{"compound": "Al1 Ga1 Rh2", "space_group": "P21, monoclinic", "method": "r2SCAN meta-GGA", "ΔH_mix relative to RhAl (P213) and RhGa (P213) [meV atom⁻¹]": 1.246}